Relaxed structures from a DFT study of these cases:
- interstitial C in Al3Y (P63/mmc)
- interstitial C next to a vacancy of Y in Al3Y (P63/mmc)
- interstitial C next to a vacancy of Al in Al3Y (P63/mmc)

They can include metastable forms and reference structures, such as a clean host or a free molecule. Learned potentials proposed many of the starting structures, and made any amorphous part.

A periodic cell (Al215CY72), relaxed in r2SCAN:
288
Lattice="0 0 18.274 18.8951 0 0 -9.4475 16.3636 0" pbc="T T T"
Al 1.468 0.79 1.058
Al 4.922 0.794 1.146
Al 7.672 0.796 1.139
Al 11.223 0.796 1.139
Al 13.973 0.794 1.146
Al 17.427 0.79 1.058
Y 6.294 3.636 1.142
Y 12.601 3.636 1.142
Al 9.448 3.866 1.141
Al -1.758 6.232 1.144
Al 1.758 6.232 1.144
Al 4.513 6.24 1.143
Al 8.077 6.243 1.142
Al 10.818 6.243 1.142
Al 14.382 6.24 1.143
Y -3.145 9.084 1.138
Y 3.145 9.084 1.138
Y 9.448 9.083 1.142
Al 0 9.33 1.144
Al 6.297 9.315 1.142
Al 12.598 9.315 1.142
Al -4.922 11.69 1.14
Al -1.371 11.702 1.142
Al 1.371 11.702 1.142
Al 4.922 11.69 1.14
Al 7.664 11.686 1.145
Al 11.231 11.686 1.145
Y 0 14.547 1.139
Al -3.145 14.784 1.14
Al 3.145 14.784 1.14
Y 0 3.547 1.226
Al 3.136 3.859 1.152
Al 15.759 3.859 1.152
Y -6.29 14.526 1.158
Y 6.29 14.526 1.158
Al 9.448 14.811 1.178
C 0 0.587 2.393
Al 6.302 1.588 3.425
Al 12.593 1.588 3.425
Y 3.156 1.826 3.436
Y 9.448 1.818 3.426
Y 15.739 1.826 3.436
Al -1.788 4.669 3.437
Al 1.788 4.669 3.437
Al 4.523 4.66 3.432
Al 8.077 4.659 3.428
Al 10.818 4.659 3.428
Al 14.372 4.66 3.432
Al -3.144 7.036 3.427
Al 3.144 7.036 3.427
Al 9.448 7.035 3.428
Y 0 7.284 3.43
Y 6.294 7.265 3.427
Y 12.601 7.265 3.427
Al -4.919 10.11 3.427
Al -1.372 10.12 3.426
Al 1.372 10.12 3.426
Al 4.919 10.11 3.427
Al 7.669 10.109 3.428
Al 11.226 10.109 3.428
Al -6.293 12.474 3.423
Al 0 12.495 3.425
Al 6.293 12.474 3.423
Y -3.147 12.729 3.422
Y 3.147 12.729 3.422
Y 9.448 12.746 3.416
Al -4.505 15.582 3.422
Al -1.772 15.572 3.427
Al 1.772 15.572 3.427
Al 4.505 15.582 3.422
Al -8.123 15.683 3.399
Al 8.123 15.683 3.399
Al 1.362 0.823 5.738
Al 4.931 0.796 5.71
Al 7.67 0.79 5.711
Al 11.225 0.79 5.711
Al 13.964 0.796 5.71
Al 17.533 0.823 5.738
Y 0 3.637 5.693
Y 6.295 3.634 5.715
Y 12.6 3.634 5.715
Al 3.143 3.865 5.716
Al 9.448 3.869 5.714
Al 15.752 3.865 5.716
Al -1.772 6.246 5.717
Al 1.772 6.246 5.717
Al 4.522 6.247 5.717
Al 8.075 6.245 5.712
Al 10.82 6.245 5.712
Al 14.373 6.247 5.717
Y -3.146 9.088 5.715
Y 3.146 9.088 5.715
Y 9.448 9.092 5.713
Al 0 9.33 5.711
Al 6.297 9.328 5.711
Al 12.598 9.328 5.711
Al -4.925 11.708 5.707
Al -1.371 11.702 5.709
Al 1.371 11.702 5.709
Al 4.925 11.708 5.707
Al 7.67 11.709 5.703
Al 11.225 11.709 5.703
Y 0 14.546 5.713
Y -6.318 14.574 5.663
Y 6.318 14.574 5.663
Al -3.154 14.78 5.708
Al 3.154 14.78 5.708
Al 9.448 14.785 5.712
Al 0 1.606 8.005
Al 6.298 1.578 7.996
Al 12.597 1.578 7.996
Y 3.157 1.819 8.007
Y 9.448 1.814 7.998
Y 15.738 1.819 8.007
Al -1.765 4.655 7.992
Al 1.765 4.655 7.992
Al 4.516 4.665 7.997
Al 8.076 4.662 7.997
Al 10.819 4.662 7.997
Al 14.379 4.665 7.997
Al -3.148 7.033 7.996
Al 3.148 7.033 7.996
Al 9.448 7.035 7.996
Y 0 7.278 8
Y 6.3 7.279 7.997
Y 12.596 7.279 7.997
Al -4.93 10.128 7.992
Al -1.37 10.121 7.997
Al 1.37 10.121 7.997
Al 4.93 10.128 7.992
Al 7.668 10.128 7.99
Al 11.227 10.128 7.99
Al -6.298 12.513 7.982
Al 0 12.494 7.995
Al 6.298 12.513 7.982
Y -3.145 12.727 7.994
Y 3.145 12.727 7.994
Y 9.448 12.734 7.986
Al -8.064 15.581 7.971
Al -4.532 15.564 7.988
Al -1.783 15.569 7.995
Al 1.783 15.569 7.995
Al 4.532 15.564 7.988
Al 8.065 15.581 7.971
Al 1.367 0.792 10.274
Al 4.928 0.788 10.282
Al 7.668 0.789 10.281
Al 11.227 0.789 10.281
Al 13.967 0.788 10.282
Al 17.528 0.792 10.274
Y 0 3.635 10.293
Y 6.297 3.634 10.279
Y 12.599 3.634 10.279
Al 3.148 3.874 10.281
Al 9.448 3.871 10.28
Al 15.747 3.874 10.281
Al -1.778 6.247 10.279
Al 1.778 6.247 10.279
Al 4.521 6.247 10.282
Al 8.076 6.246 10.28
Al 10.819 6.246 10.28
Al 14.374 6.247 10.282
Y -3.15 9.094 10.275
Y 3.15 9.094 10.275
Y 9.448 9.095 10.273
Al 0 9.33 10.282
Al 6.299 9.332 10.279
Al 12.596 9.332 10.279
Al -4.929 11.708 10.277
Al -1.371 11.703 10.281
Al 1.371 11.703 10.281
Al 4.929 11.708 10.277
Al 7.668 11.706 10.274
Al 11.227 11.706 10.274
Y 0 14.547 10.279
Y -6.305 14.551 10.281
Y 6.305 14.551 10.281
Al -3.153 14.777 10.278
Al 3.153 14.777 10.278
Al 9.448 14.796 10.256
Al 0 1.565 12.564
Al 6.296 1.585 12.564
Al 12.599 1.585 12.564
Y 3.144 1.816 12.564
Y 9.448 1.816 12.563
Y 15.751 1.816 12.564
Al -1.784 4.667 12.562
Al 1.784 4.667 12.562
Al 4.522 4.662 12.564
Al 8.076 4.662 12.564
Al 10.82 4.662 12.564
Al 14.373 4.662 12.564
Al -3.149 7.04 12.564
Al 3.149 7.04 12.564
Al 9.448 7.038 12.562
Y 0 7.273 12.565
Y 6.298 7.274 12.565
Y 12.597 7.274 12.565
Al -4.927 10.119 12.563
Al -1.373 10.118 12.564
Al 1.373 10.118 12.564
Al 4.927 10.119 12.563
Al 7.673 10.119 12.562
Al 11.222 10.119 12.562
Al -6.301 12.492 12.562
Al 0 12.494 12.564
Al 6.301 12.492 12.562
Y -3.151 12.728 12.565
Y 3.151 12.728 12.565
Y 9.448 12.734 12.554
Al -8.088 15.574 12.563
Al -4.521 15.572 12.563
Al -1.78 15.571 12.564
Al 1.78 15.571 12.564
Al 4.521 15.572 12.563
Al 8.088 15.574 12.563
Al 4.926 0.788 14.847
Al 7.667 0.792 14.847
Al 11.228 0.792 14.847
Al 13.969 0.788 14.847
Y 0 3.632 14.826
Al 3.142 3.873 14.849
Al 9.448 3.87 14.847
Al 15.753 3.873 14.849
Al 4.514 6.242 14.849
Al 8.076 6.244 14.847
Al 10.819 6.244 14.847
Al 14.381 6.242 14.849
Y 9.448 9.088 14.847
Al 0 9.33 14.848
Al 6.3 9.328 14.848
Al 12.595 9.328 14.848
Al -4.93 11.701 14.848
Al -1.371 11.702 14.848
Al 1.371 11.702 14.848
Al 4.93 11.701 14.848
Al 7.676 11.703 14.849
Al 11.219 11.703 14.849
Y -6.299 14.544 14.846
Y 0 14.548 14.848
Y 6.299 14.544 14.846
Al -3.151 14.779 14.848
Al 3.151 14.779 14.848
Al 1.37 0.784 14.851
Al 17.525 0.784 14.851
Y 6.295 3.637 14.852
Y 12.6 3.637 14.852
Al -1.772 6.242 14.851
Al 1.772 6.242 14.851
Y -3.149 9.087 14.853
Y 3.149 9.087 14.853
Al 9.448 14.771 14.856
Al 0 1.609 17.101
Al 6.296 1.582 17.134
Al 12.6 1.582 17.134
Y 3.145 1.822 17.128
Y 9.448 1.817 17.128
Y 15.75 1.822 17.128
Al -1.742 4.649 17.149
Al 1.742 4.649 17.149
Al 4.503 4.657 17.138
Al 8.077 4.661 17.132
Al 10.818 4.661 17.132
Al 14.392 4.657 17.138
Al -3.136 7.024 17.136
Al 3.136 7.024 17.136
Al 9.448 7.036 17.132
Y 0 7.284 17.13
Y 6.294 7.267 17.131
Y 12.601 7.267 17.131
Al -4.927 10.114 17.131
Al -1.371 10.12 17.132
Al 1.371 10.12 17.132
Al 4.927 10.114 17.131
Al 7.671 10.112 17.132
Al 11.224 10.112 17.132
Al -6.301 12.489 17.134
Al 0 12.495 17.131
Al 6.301 12.489 17.134
Y -3.151 12.727 17.132
Y 3.151 12.727 17.132
Y 9.448 12.72 17.15
Al -8.066 15.547 17.119
Al 8.066 15.547 17.119
Al -4.522 15.571 17.135
Al -1.779 15.573 17.13
Al 1.779 15.573 17.13
Al 4.522 15.571 17.135

A periodic cell (Al215CY72), relaxed in r2SCAN:
288
Lattice="0 0 18.274 18.8951 0 0 -9.4475 16.3636 0" pbc="T T T"
Al 1.411 0.735 1.068
Al 17.485 0.735 1.068
Al 4.918 0.798 1.148
Al 7.666 0.8 1.142
Al 11.229 0.8 1.142
Al 13.977 0.798 1.148
Y 6.294 3.64 1.14
Y 12.602 3.64 1.14
Al 9.448 3.867 1.143
Al -1.746 6.23 1.147
Al 1.746 6.23 1.147
Al 4.505 6.238 1.146
Al 8.077 6.243 1.143
Al 10.818 6.243 1.143
Al 14.39 6.238 1.146
Y -3.146 9.086 1.138
Y 3.146 9.086 1.138
Y 9.448 9.083 1.139
Al 0 9.334 1.146
Al 6.299 9.32 1.143
Al 12.596 9.32 1.143
Al -4.93 11.696 1.139
Al -1.37 11.706 1.143
Al 1.37 11.706 1.143
Al 4.93 11.696 1.139
Al 7.682 11.699 1.14
Al 11.213 11.699 1.14
Y 0 14.554 1.142
Al 9.448 14.677 1.136
Al -3.149 14.787 1.141
Al 3.149 14.787 1.141
Al 3.131 3.862 1.154
Al 15.764 3.862 1.154
Y -6.3 14.535 1.161
Y 6.3 14.535 1.161
Y 0 3.47 1.299
C 0 0.848 2.537
Al 6.291 1.597 3.424
Al 12.604 1.597 3.424
Y 3.106 1.821 3.419
Y 9.448 1.818 3.428
Y 15.789 1.821 3.419
Al -1.798 4.685 3.443
Al 1.798 4.685 3.443
Al 4.526 4.657 3.433
Al 8.076 4.661 3.427
Al 10.819 4.661 3.427
Al 14.369 4.657 3.433
Al -3.145 7.039 3.428
Al 3.145 7.039 3.428
Al 9.448 7.037 3.428
Y 0 7.289 3.436
Y 6.294 7.268 3.425
Y 12.601 7.268 3.425
Al -4.922 10.114 3.426
Al -1.372 10.123 3.426
Al 1.372 10.123 3.426
Al 4.922 10.114 3.426
Al 7.673 10.113 3.425
Al 11.222 10.113 3.425
Al -6.298 12.477 3.422
Al 0 12.499 3.425
Al 6.298 12.477 3.422
Y -3.149 12.732 3.421
Y 3.149 12.732 3.421
Y 9.448 12.752 3.435
Al -4.511 15.587 3.422
Al -1.779 15.578 3.427
Al 1.779 15.578 3.427
Al 4.511 15.587 3.422
Al -8.152 15.706 3.376
Al 8.152 15.706 3.376
Al 1.363 0.811 5.749
Al 4.916 0.804 5.704
Al 7.66 0.795 5.709
Al 11.235 0.795 5.709
Al 13.979 0.804 5.704
Al 17.532 0.811 5.749
Y 0 3.627 5.677
Y 6.295 3.638 5.717
Y 12.6 3.638 5.717
Al 3.142 3.86 5.714
Al 9.448 3.872 5.712
Al 15.753 3.86 5.714
Al -1.772 6.246 5.72
Al 1.772 6.246 5.72
Al 4.521 6.245 5.715
Al 8.075 6.247 5.711
Al 10.82 6.247 5.711
Al 14.374 6.245 5.715
Y -3.147 9.09 5.715
Y 3.147 9.09 5.715
Y 9.448 9.093 5.714
Al 0 9.335 5.712
Al 6.297 9.328 5.71
Al 12.598 9.328 5.71
Al -4.925 11.711 5.706
Al -1.371 11.707 5.708
Al 1.371 11.707 5.708
Al 4.925 11.711 5.706
Al 7.666 11.706 5.704
Al 11.229 11.706 5.704
Y -6.323 14.576 5.659
Y 0 14.553 5.71
Y 6.323 14.576 5.659
Al -3.16 14.785 5.706
Al 3.16 14.785 5.706
Al 9.448 14.796 5.709
Al 0 1.606 8.007
Al 6.294 1.579 7.995
Al 12.601 1.579 7.995
Y 3.155 1.82 8.01
Y 9.448 1.815 7.992
Y 15.741 1.82 8.01
Al -1.759 4.653 7.989
Al 1.759 4.653 7.989
Al 4.512 4.663 7.997
Al 8.077 4.662 7.997
Al 10.818 4.662 7.997
Al 14.383 4.663 7.997
Al -3.145 7.031 7.995
Al 3.145 7.031 7.995
Al 9.448 7.036 7.995
Y 0 7.281 7.999
Y 6.297 7.277 7.997
Y 12.598 7.277 7.997
Al -4.929 10.129 7.99
Al -1.37 10.124 7.995
Al 1.37 10.124 7.995
Al 4.929 10.129 7.99
Al 7.667 10.127 7.991
Al 11.228 10.127 7.991
Al -6.298 12.515 7.982
Al 0 12.498 7.994
Al 6.298 12.515 7.982
Y -3.145 12.73 7.994
Y 3.145 12.73 7.994
Y 9.448 12.732 7.98
Al -8.062 15.577 7.977
Al -4.536 15.566 7.986
Al -1.787 15.572 7.993
Al 1.787 15.572 7.993
Al 4.536 15.566 7.986
Al 8.062 15.577 7.977
Al 1.368 0.789 10.276
Al 4.928 0.789 10.282
Al 7.668 0.792 10.28
Al 11.227 0.792 10.28
Al 13.967 0.789 10.282
Al 17.527 0.789 10.276
Y 0 3.633 10.297
Y 6.295 3.636 10.278
Y 12.601 3.636 10.278
Al 3.145 3.875 10.282
Al 9.448 3.868 10.28
Al 15.75 3.875 10.282
Al -1.775 6.245 10.28
Al 1.775 6.245 10.28
Al 4.517 6.245 10.282
Al 8.076 6.245 10.28
Al 10.819 6.245 10.28
Al 14.378 6.245 10.282
Y -3.147 9.092 10.273
Y 3.147 9.092 10.273
Y 9.448 9.093 10.272
Al 0 9.332 10.282
Al 6.296 9.33 10.278
Al 12.599 9.33 10.278
Al -4.927 11.705 10.276
Al -1.37 11.704 10.28
Al 1.37 11.704 10.28
Al 4.927 11.705 10.276
Al 7.668 11.704 10.272
Al 11.227 11.704 10.272
Y -6.302 14.549 10.282
Y 0 14.549 10.277
Y 6.302 14.549 10.282
Al -3.152 14.78 10.277
Al 3.152 14.78 10.277
Al 9.448 14.788 10.255
Al 0 1.561 12.565
Al 6.295 1.587 12.566
Al 12.6 1.587 12.566
Y 3.143 1.815 12.564
Y 9.448 1.816 12.566
Y 15.753 1.815 12.564
Al -1.782 4.665 12.565
Al 1.782 4.665 12.565
Al 4.519 4.659 12.567
Al 8.075 4.661 12.565
Al 10.82 4.661 12.565
Al 14.376 4.659 12.567
Al -3.146 7.038 12.565
Al 3.146 7.038 12.565
Al 9.448 7.037 12.562
Y 0 7.274 12.568
Y 6.294 7.269 12.565
Y 12.601 7.269 12.565
Al -4.921 10.113 12.563
Al -1.374 10.119 12.565
Al 1.374 10.119 12.565
Al 4.921 10.113 12.563
Al 7.668 10.113 12.559
Al 11.227 10.113 12.559
Al -6.296 12.487 12.559
Al 0 12.496 12.564
Al 6.296 12.487 12.559
Y -3.149 12.73 12.563
Y 3.149 12.73 12.563
Y 9.448 12.727 12.557
Al -8.086 15.57 12.559
Al -4.519 15.574 12.564
Al -1.78 15.573 12.564
Al 1.78 15.573 12.564
Al 4.519 15.574 12.564
Al 8.086 15.57 12.559
Al 7.663 0.794 14.85
Al 11.232 0.794 14.85
Y 0 3.621 14.825
Al 9.448 3.871 14.849
Al 8.076 6.245 14.849
Al 10.82 6.245 14.849
Y 9.448 9.091 14.845
Al 0 9.335 14.848
Al 6.293 9.32 14.847
Al 12.602 9.32 14.847
Al -4.923 11.696 14.847
Al -1.372 11.704 14.848
Al 1.372 11.704 14.848
Al 4.923 11.696 14.847
Al 7.661 11.691 14.838
Al 11.234 11.691 14.838
Y -6.297 14.539 14.842
Y 6.297 14.539 14.842
Y 0 14.552 14.85
Al -3.151 14.781 14.849
Al 3.151 14.781 14.849
Al 9.448 14.771 14.846
Al 1.371 0.778 14.852
Al 4.92 0.79 14.852
Al 13.975 0.79 14.852
Al 17.524 0.778 14.852
Y 6.293 3.638 14.855
Y 12.602 3.638 14.855
Al 3.137 3.865 14.856
Al 15.758 3.865 14.856
Al -1.768 6.235 14.856
Al 1.768 6.235 14.856
Al 4.509 6.237 14.852
Al 14.386 6.237 14.852
Y -3.143 9.081 14.858
Y 3.143 9.081 14.858
Al 0 1.594 17.109
Al 6.29 1.583 17.136
Al 12.606 1.583 17.136
Y 3.133 1.812 17.145
Y 9.448 1.818 17.131
Y 15.762 1.812 17.145
Al 4.493 4.651 17.14
Al 8.078 4.662 17.133
Al 10.817 4.662 17.133
Al 14.402 4.651 17.14
Al -3.126 7.015 17.141
Al 3.126 7.015 17.141
Al 9.448 7.037 17.131
Y 0 7.292 17.13
Y 6.289 7.263 17.135
Y 12.607 7.263 17.135
Al -4.926 10.115 17.132
Al -1.371 10.124 17.134
Al 1.371 10.124 17.134
Al 4.926 10.115 17.132
Al 7.665 10.107 17.13
Al 11.23 10.107 17.13
Al -6.3 12.488 17.13
Al 0 12.5 17.133
Al 6.3 12.488 17.13
Y -3.151 12.73 17.133
Y 3.151 12.73 17.133
Y 9.448 12.687 17.103
Al -8.073 15.525 17.118
Al 8.073 15.525 17.118
Al -4.525 15.57 17.136
Al -1.781 15.575 17.132
Al 1.781 15.575 17.132
Al 4.525 15.57 17.136
Al -1.722 4.635 17.163
Al 1.722 4.635 17.163

A periodic cell (Al215CY72), relaxed in r2SCAN:
288
Lattice="0 0 18.274 18.8951 0 0 -9.4475 16.3636 0" pbc="T T T"
Al 1.458 0.818 1.053
Al 4.931 0.789 1.139
Al 7.678 0.788 1.138
Al 11.222 0.789 1.139
Y 6.298 3.631 1.132
Al 3.145 3.858 1.143
Al 9.45 3.872 1.142
Al 1.773 6.238 1.142
Al 4.524 6.243 1.137
Al 8.073 6.244 1.14
Al -1.775 6.277 1.14
Al 10.817 6.25 1.139
Al 14.365 6.276 1.14
Y -3.155 9.115 1.124
Y 3.143 9.083 1.141
Y 9.447 9.093 1.141
Al -0.002 9.331 1.142
Al 6.297 9.311 1.14
Al 12.593 9.336 1.136
Al -4.933 11.722 1.14
Al -1.365 11.705 1.142
Al 1.374 11.7 1.14
Al 4.922 11.68 1.14
Al 7.667 11.693 1.141
Al 11.215 11.716 1.143
Y 0.003 14.542 1.137
Y 6.262 14.498 1.061
Al -3.152 14.773 1.14
Al 3.145 14.777 1.143
Al 9.419 14.752 1.134
Al 13.964 0.781 1.151
Y -0.019 3.61 1.247
Y 12.597 3.64 1.15
Al 15.742 3.907 1.154
Y -6.341 14.579 1.228
Al 17.603 0.77 1.318
C 17.952 0.949 3.426
Al 6.326 1.593 3.426
Al 12.596 1.567 3.426
Y 3.212 1.83 3.426
Y 9.455 1.817 3.426
Y 15.748 1.866 3.426
Al 1.822 4.671 3.426
Al 4.542 4.664 3.426
Al 8.071 4.658 3.426
Al 10.812 4.672 3.426
Al 14.341 4.717 3.426
Al -1.835 4.754 3.426
Al 3.154 7.038 3.426
Al 9.437 7.038 3.426
Al -3.165 7.094 3.426
Y 0.007 7.287 3.426
Y 6.297 7.265 3.426
Y 12.578 7.295 3.426
Al -4.924 10.122 3.426
Al -1.376 10.121 3.426
Al 1.367 10.118 3.426
Al 4.923 10.106 3.426
Al 7.664 10.116 3.426
Al 11.219 10.118 3.426
Al -6.301 12.47 3.426
Al 0.002 12.495 3.426
Al 6.292 12.497 3.426
Y -3.141 12.724 3.426
Y 3.149 12.719 3.426
Y 9.446 12.733 3.426
Al 7.811 15.378 3.426
Al 4.559 15.547 3.426
Al -4.482 15.592 3.426
Al -1.761 15.565 3.426
Al 1.778 15.558 3.426
Al -8.603 16.214 3.426
Al 17.603 0.77 5.534
Y -0.019 3.61 5.606
Y -6.341 14.579 5.625
Al 4.931 0.789 5.714
Al 7.678 0.788 5.715
Al 11.222 0.789 5.714
Al 13.964 0.781 5.702
Y 6.298 3.631 5.721
Y 12.597 3.64 5.703
Al 3.145 3.858 5.71
Al 9.45 3.872 5.711
Al 15.742 3.907 5.699
Al 1.773 6.238 5.711
Al 4.524 6.243 5.716
Al 8.073 6.244 5.713
Al -1.775 6.277 5.713
Al 10.817 6.25 5.714
Al 14.365 6.276 5.712
Y -3.155 9.115 5.729
Y 3.143 9.083 5.711
Y 9.447 9.093 5.712
Al -0.002 9.331 5.711
Al 6.297 9.311 5.713
Al 12.593 9.336 5.717
Al -4.933 11.722 5.713
Al -1.365 11.705 5.711
Al 1.374 11.7 5.713
Al 4.922 11.68 5.712
Al 7.667 11.693 5.712
Al 11.215 11.716 5.71
Y 0.003 14.542 5.716
Al -3.152 14.773 5.713
Al 3.145 14.777 5.71
Al 9.419 14.752 5.719
Al 1.458 0.818 5.8
Y 6.262 14.498 5.792
Y 15.766 1.815 7.93
Al 0.003 1.597 7.953
Al 6.3 1.568 7.996
Al 12.6 1.593 7.991
Y 3.173 1.821 8.024
Y 9.45 1.818 7.998
Al 1.751 4.644 7.973
Al -1.754 4.66 7.968
Al 4.507 4.661 7.993
Al 8.082 4.662 7.997
Al 10.824 4.663 7.994
Al 14.382 4.662 7.987
Al -3.146 7.036 7.994
Al 3.141 7.027 7.992
Al 9.446 7.038 7.996
Y 0.002 7.282 7.996
Y 6.296 7.263 8.002
Y 12.596 7.281 8.002
Al -4.942 10.141 7.997
Al -1.365 10.123 7.999
Al 1.375 10.119 7.997
Al 4.919 10.097 8
Al 7.668 10.101 7.998
Al 11.221 10.136 7.994
Al -6.306 12.535 7.98
Al 0.006 12.495 7.999
Al 6.29 12.452 8.009
Y -3.142 12.722 7.999
Y 3.153 12.729 7.999
Y 9.432 12.726 8
Al -8.056 15.566 7.989
Al -4.54 15.55 7.984
Al -1.782 15.565 7.996
Al 1.775 15.578 7.999
Al 4.502 15.587 8.003
Al 8.096 15.581 7.977
Al 1.363 0.798 10.274
Al 4.938 0.782 10.285
Al 7.674 0.787 10.283
Al 11.236 0.799 10.279
Al 13.986 0.805 10.269
Al 17.519 0.798 10.261
Y -0.003 3.631 10.272
Y 6.293 3.632 10.272
Y 12.601 3.641 10.28
Al 3.14 3.874 10.282
Al 9.45 3.87 10.281
Al 15.752 3.86 10.261
Al -1.774 6.24 10.273
Al 1.77 6.238 10.275
Al 4.513 6.24 10.282
Al 8.076 6.243 10.283
Al 10.818 6.246 10.281
Al 14.382 6.241 10.278
Y -3.153 9.094 10.272
Y 3.143 9.08 10.282
Y 9.45 9.091 10.28
Al -0.001 9.328 10.281
Al 6.296 9.317 10.283
Al 12.594 9.338 10.282
Al -4.933 11.714 10.277
Al -1.367 11.702 10.282
Al 1.375 11.699 10.281
Al 4.922 11.691 10.284
Al 7.666 11.691 10.286
Al 11.223 11.712 10.277
Y 0.005 14.547 10.283
Y 6.301 14.542 10.255
Y -6.304 14.557 10.297
Al -3.148 14.775 10.278
Al 3.156 14.788 10.282
Al 9.441 14.79 10.273
Al -0.011 1.588 12.563
Al 6.304 1.588 12.563
Al 12.611 1.585 12.563
Y 3.147 1.812 12.563
Y 9.455 1.815 12.563
Y 15.753 1.823 12.563
Al -1.777 4.66 12.563
Al 1.772 4.657 12.563
Al 4.518 4.654 12.563
Al 8.073 4.657 12.563
Al 10.818 4.664 12.563
Al 14.383 4.66 12.563
Al -3.145 7.037 12.563
Al 3.143 7.029 12.563
Al 9.446 7.037 12.563
Y 0 7.27 12.563
Y 6.293 7.265 12.563
Y 12.601 7.275 12.563
Al -4.927 10.123 12.563
Al -1.375 10.116 12.563
Al 1.371 10.116 12.563
Al 4.924 10.112 12.563
Al 7.669 10.114 12.563
Al 11.222 10.123 12.563
Al -6.301 12.493 12.563
Al 0.002 12.491 12.563
Al 6.296 12.497 12.563
Y -3.147 12.727 12.563
Y 3.151 12.731 12.563
Y 9.442 12.736 12.563
Al -8.097 15.586 12.563
Al -4.509 15.573 12.563
Al -1.773 15.57 12.563
Al 1.791 15.578 12.563
Al 4.54 15.574 12.563
Al 8.057 15.577 12.563
Al 4.938 0.782 14.842
Al 7.674 0.787 14.844
Al 11.236 0.799 14.848
Y 12.601 3.641 14.847
Al 3.14 3.874 14.845
Al 9.45 3.87 14.846
Al 4.513 6.24 14.845
Al 8.076 6.243 14.844
Al 10.818 6.246 14.846
Al 14.382 6.241 14.848
Y 3.143 9.08 14.845
Y 9.45 9.091 14.846
Al -0.001 9.328 14.845
Al 6.296 9.317 14.844
Al 12.594 9.338 14.844
Al -4.933 11.714 14.85
Al -1.367 11.702 14.845
Al 1.375 11.699 14.846
Al 4.922 11.691 14.843
Al 7.666 11.691 14.84
Al 11.223 11.712 14.85
Y 0.005 14.547 14.844
Y -6.304 14.557 14.829
Al -3.148 14.775 14.849
Al 3.156 14.788 14.844
Al 1.363 0.798 14.853
Al 13.986 0.805 14.858
Al 17.519 0.798 14.866
Y -0.003 3.631 14.855
Y 6.293 3.632 14.855
Al 15.752 3.86 14.866
Al -1.774 6.24 14.853
Al 1.77 6.238 14.851
Y -3.153 9.094 14.855
Y 6.301 14.542 14.871
Al 9.441 14.79 14.854
Al 6.3 1.568 17.131
Al 12.6 1.593 17.136
Y 3.173 1.821 17.102
Y 9.45 1.818 17.129
Al 4.507 4.661 17.134
Al 8.082 4.662 17.13
Al 10.824 4.663 17.133
Al 14.382 4.662 17.14
Al -3.146 7.036 17.133
Al 3.141 7.027 17.134
Al 9.446 7.038 17.13
Y 0.002 7.282 17.131
Y 6.296 7.263 17.125
Y 12.596 7.281 17.124
Al -4.942 10.141 17.13
Al -1.365 10.123 17.128
Al 1.375 10.119 17.13
Al 4.919 10.097 17.127
Al 7.668 10.101 17.128
Al 11.221 10.136 17.133
Al -6.306 12.535 17.146
Al 0.006 12.495 17.127
Al 6.29 12.452 17.118
Y -3.142 12.722 17.128
Y 3.153 12.729 17.128
Y 9.432 12.726 17.126
Al -8.056 15.566 17.138
Al -4.54 15.55 17.142
Al -1.782 15.565 17.13
Al 1.775 15.578 17.127
Al 4.502 15.587 17.124
Al 8.096 15.581 17.149
Al 0.003 1.597 17.173
Y 15.766 1.815 17.197
Al 1.751 4.644 17.154
Al -1.754 4.66 17.158
